Calculations on PtNiSi2 [P4mm] with HSE06 yield a DOS near EF (about ±0.2 eV) of 0.194 states/eV per atom and a mean carrier speed at the Fermi energy of 6.890 10⁵ m/s.
Calculations on SrRuP [P4/nmm] with HSE06 yield a DOS near EF (about ±0.4 eV) of 0.398 states/eV per atom.